Calculations on the (100) Sn2Cu2Sm surface (No. 129) (6.6 Å thick film) with PBEsol yield a work function of 3.77 eV.
Calculations on neutral $\mathrm{V_{Rh}}$ in cubic Ir$_7$Rh (Fm$\bar{3}$m) (32-atom cell) with r2SCAN yield a density of states within about 0.4 eV of the Fermi level of 1.000 states/eV per atom.
With r2SCAN+rVV10+SOC, we obtain for $\mathrm{Fe_{Pd}}$ in A15 V$_3$Pd (12.5% Fe) a density of states within about 0.4 eV of the Fermi level of 1.176 states/eV per atom.
With r2SCAN, we obtain for neutral $\mathrm{Bi_{Sb}}$ in monoclinic BiSbAs$_2$ (Pm) (32-atom cell) a density of states within about 0.4 eV of the Fermi level of 0.122 states/eV per atom.
Calculations on CsCuZnSe2 (Cmme) with HSE06 yield a calculated widest gap near the Fermi level of 3.098 eV and a calculated gap between filled and empty levels of 3.098 eV.
With SG4, we obtain for the (010) surface of monoclinic cadmium metastannate (P2$_1$/m) (6.5 Å film) an electron affinity of 4.88 eV.
With PET-OMat-S (machine-learned potential), we obtain for trigonal IrCo$_4$Pt (P$\bar{3}$m1) a volume of 12.6 Å³/atom.
With GW (G0W0 from PBEsol), we obtain for the (11-20) surface of Li4ZnN2 (R-3m) (3.6 Å film) a calculated smallest direct gap of 2.720 eV.
Calculations on neutral $\mathrm{V_{Pd}}$ (site 3 of 5) in tetragonal LaY$_3$Pd$_{12}$ (P4/mmm) (32-atom cell, from the pure elements) with r2SCAN+SOC (remark: doubtful: it includes the strain energy of another functional's geometry) yield a defect formation energy of 1.73 eV.
With LDA, we obtain for the (100) surface of tetragonal UAsS (P4/nmm) (9.5 Å film) a net moment of 0.74 μB/atom.
With r2SCAN+D3(BJ)-ATM, we obtain for Sn substituting for Zn in Ag3Zn2Al6 (R-3m) (1 in 8) (remark: doubtful) a substitution energy of 0.78 eV.
Calculations on the (11-20) surface of TiTaW (P3m1) (9.0 Å film) with HSE06 yield a work function of 4.81 eV.